TiTaSi2 (space group Pmmm) (at the lattice parameters of TiVSi2) was studied in DFT-LDA, where its mean distance to the nearest neighbour equals 2.525 Å and its mean distance from the Ta site to its 12 nearest neighbours equals 2.657 Å.
PbSnF4 (space group P21) was studied in GGA-PBE (remark: doubtful), where its mean distance to the nearest neighbour equals 2.199 Å.
Within r²SCAN, MgSc2O4 (space group I4/mmm) (at the lattice parameters of MgY2O4) is found to have a mean distance to the nearest neighbour of 1.947 Å and a mean distance from the Sc site to its first shell of neighbours of 1.996 Å.
Within GGA-PBE, HfNbGa4 (space group Pmmm) (at the lattice parameters of HfVGa4) is found to have a mean distance to the nearest neighbour of 2.625 Å and a mean distance from the Nb site to its 14 nearest neighbours of 2.935 Å.
Ce2YScO6 (space group P3m1) (shear strain of +3% between the [0001] and [1-100] directions) was studied in GGA-PBEsol, where its mean distance to the nearest neighbour equals 2.223 Å, its shortest distance from O to its first shell of neighbours equals 2.020 Å and its longest distance from O to its first shell of neighbours equals 3.043 Å.
Within GGA-PBEsol, orthorhombic perovskite MgGeO3 (+1% biaxial strain in (001), no Poisson relaxation) is found to have a mean distance to the nearest neighbour of 1.939 Å, a shortest distance from Mg to its first shell of neighbours of 2.044 Å and a longest distance from Mg to its first shell of neighbours of 2.121 Å.
Within GGA-PBE, ordered In0.5Al0.5Bi (space group Pmm2) (at the lattice parameters of InAlSb2) is found to have a mean distance to the nearest neighbour of 2.951 Å and a mean distance from the Bi site to its 8 nearest neighbours of 3.172 Å.
Within GGA-PBEsol, an ultrathin sheet of ordered Zr0.5Ti0.5SnS4 (+1.5% equibiaxial in-plane strain) is found to have a mean distance to the nearest neighbour of 2.469 Å, a height between the outermost atoms of 2.884 Å, a shortest distance from Ti to its first shell of neighbours of 2.374 Å and a longest distance from Ti to its first shell of neighbours of 2.575 Å.
Within PBE+D3(BJ), 2H-WSe2 (space group P6_3/mmc) (-4.5% biaxial strain in (0001), no Poisson relaxation) is found to have a mean distance to the nearest neighbour of 2.510 Å, a shortest distance from Se to its first shell of neighbours of 2.510 Å and a longest distance from Se to its first shell of neighbours of 2.510 Å.
ordered Cu2Sb0.25As0.75 (space group Amm2) (+1% biaxial strain in (010), no Poisson relaxation) was studied in r²SCAN, where its mean distance to the nearest neighbour equals 2.511 Å, its shortest distance from Cu to its first shell of neighbours equals 2.492 Å and its longest distance from Cu to its first shell of neighbours equals 2.790 Å.
TiSiC2 (space group P3m1) (at the lattice parameters of HfSiC2) was studied in GGA-PBEsol, where its mean distance to the nearest neighbour equals 1.999 Å and its mean distance from the Ti site to its 4 nearest neighbours equals 2.077 Å.
Within GGA-PBEsol, ordered Ta0.5Nb0.5N (space group P-6) (shear strain of +0.75% between the [11-20] and [1-100] directions) is found to have a mean distance to the nearest neighbour of 2.073 Å, a shortest distance from Nb to its first shell of neighbours of 2.040 Å and a longest distance from Nb to its first shell of neighbours of 2.171 Å.
Within PBE+D3(BJ), HfPtSe2Te2 (space group Pm) (at the lattice parameters of HfZrSe2Te2) is found to have a mean distance to the nearest neighbour of 2.631 Å and a mean distance from the Pt site to its 6 nearest neighbours of 2.668 Å.
LaAgSb2 (space group P4/nmm) (+2.4% biaxial strain in (100), no Poisson relaxation) was studied in r²SCAN, where its mean distance to the nearest neighbour equals 3.073 Å, its shortest distance from Sb to its first shell of neighbours equals 2.900 Å and its longest distance from Sb to its first shell of neighbours equals 3.506 Å.
Within GGA-PBE, Sn2GeSe3 (space group P-3m1) (shear strain of +1.5% between the [11-20] and [0001] directions) is found to have a mean distance to the nearest neighbour of 2.924 Å, a shortest distance from Sn to its first shell of neighbours of 2.989 Å and a longest distance from Sn to its first shell of neighbours of 3.030 Å.
WO2 (space group P42/mnm) (on the lattice of SnO2) was studied in GGA-PBE, where its mean distance to the nearest neighbour equals 2.029 Å and its mean distance from the W site to its 6 nearest neighbours equals 2.097 Å.
Within r²SCAN, GeSi5 (space group Imm2) (shear strain of +1.2% between the [100] and [001] directions) is found to have a mean distance to the nearest neighbour of 2.358 Å, a shortest distance from Ge to its first shell of neighbours of 2.385 Å and a longest distance from Ge to its first shell of neighbours of 2.403 Å.
Within GGA-PBE, Pb2ZrTiO6 (space group Imm2) (+4.5% shear strain between [010] and [001]) is found to have a mean distance to the nearest neighbour of 2.053 Å, a shortest distance from Zr to its first shell of neighbours of 2.009 Å and a longest distance from Zr to its first shell of neighbours of 2.271 Å.
Nb8CN7 (space group C2/m) (uniaxially strained by +1% along [100], zero transverse strain) was studied in r²SCAN, where its mean distance to the nearest neighbour equals 2.210 Å, its shortest distance from Nb to its first shell of neighbours equals 2.205 Å and its longest distance from Nb to its first shell of neighbours equals 2.232 Å.
Al4PAs3 (space group Pmm2) (on the lattice of Ga4PAs3) was studied in GGA-PBEsol, where its mean distance to the nearest neighbour equals 2.407 Å and its mean distance from the Al site to its 4 nearest neighbours equals 2.426 Å.
ordered PtGe0.5Si0.5 (space group Pmc2_1) (shear strain of +4.5% between the [100] and [001] directions) was studied in GGA-PBE, where its mean distance to the nearest neighbour equals 2.440 Å, its shortest distance from Si to its first shell of neighbours equals 2.403 Å and its longest distance from Si to its first shell of neighbours equals 3.021 Å.
La3Ir8Ag (space group R3m) (+1.5% biaxial strain in (0001), no Poisson relaxation) was studied in GGA-PBEsol, where its mean distance to the nearest neighbour equals 2.791 Å, its shortest distance from La to its first shell of neighbours equals 3.096 Å and its longest distance from La to its first shell of neighbours equals 3.712 Å.
Within GGA-PBE, ordered W0.5Mo0.5Ge0.5Si1.5 (space group Amm2) (uniaxially strained by +3% along [100], zero transverse strain) is found to have a mean distance to the nearest neighbour of 2.621 Å, a shortest distance from Mo to its first shell of neighbours of 2.649 Å and a longest distance from Mo to its first shell of neighbours of 2.703 Å.
YGe2SbTe5 (space group P3m1) (+1.5% biaxial strain in (0001), no Poisson relaxation) was studied in rev-vdW-DF2, where its mean distance to the nearest neighbour equals 3.002 Å, its shortest distance from Sb to its first shell of neighbours equals 3.007 Å and its longest distance from Sb to its first shell of neighbours equals 3.288 Å.